r²SCAN+rVV10 predicts that AgCuSb2Se4 [C2] (300 K) has an a-axis κph within one 100 nm crystallite of 0.63 W m-1 K-1, an intragranular κ_lat along the b axis (grain size 100 nm) of 0.46 W m-1 K-1 and a lattice thermal conductivity κL of an individual 100 nm crystallite along the c axis of 0.77 W m-1 K-1.
r²SCAN+rVV10 gives LaPS4 [I41/acd] (600 K) an a-axis κph within one 100 nm crystallite of 0.88 W m-1 K-1, an intragranular κ_lat along the b axis (grain size 100 nm) of 0.88 W m-1 K-1 and a lattice thermal conductivity κL of an individual 100 nm crystallite along the c axis of 0.90 W m-1 K-1.
r²SCAN+U+rVV10 predicts that Rb3CrCl6 [R-3c] (300 K) has an a-axis κph within one 100 nm crystallite of 0.70 W m-1 K-1, an intragranular κ_lat along the b axis (grain size 100 nm) of 0.70 W m-1 K-1 and a lattice thermal conductivity κL of an individual 100 nm crystallite along the c axis of 0.41 W m-1 K-1.
r²SCAN+rVV10 predicts that LiHgPO4 [P-421m] (at 600 K) has an a-axis κph within one 100 nm crystallite of 2.4 W m-1 K-1, an intragranular κ_lat along the b axis (grain size 100 nm) of 2.4 W m-1 K-1 and a lattice thermal conductivity κL of an individual 100 nm crystallite along the c axis of 0.83 W m-1 K-1.
r²SCAN predicts that Cu2AlBS4 [I-4] (600 K) has an a-axis κph within one 100 nm crystallite of 1.8 W m-1 K-1, an intragranular κ_lat along the b axis (grain size 100 nm) of 1.8 W m-1 K-1 and a lattice thermal conductivity κL of an individual 100 nm crystallite along the c axis of 1.9 W m-1 K-1.
r²SCAN predicts that AcHS [P63/mmc] (at 300 K) has an a-axis κph within one 100 nm crystallite of 5.8 W m-1 K-1, an intragranular κ_lat along the b axis (grain size 100 nm) of 5.8 W m-1 K-1 and a lattice thermal conductivity κL of an individual 100 nm crystallite along the c axis of 4.1 W m-1 K-1.
r²SCAN+U gives AlVAsO6 [P42nm] (600 K) an a-axis κph within one 100 nm crystallite of 7.2 W m-1 K-1, an intragranular κ_lat along the b axis (grain size 100 nm) of 7.2 W m-1 K-1 and a lattice thermal conductivity κL of an individual 100 nm crystallite along the c axis of 8.0 W m-1 K-1.
r²SCAN predicts that titanium dioxide-II (600 K) has an a-axis κph within one 100 nm crystallite of 3.7 W m-1 K-1, an intragranular κ_lat along the b axis (grain size 100 nm) of 2.7 W m-1 K-1 and a lattice thermal conductivity κL of an individual 100 nm crystallite along the c axis of 4.4 W m-1 K-1.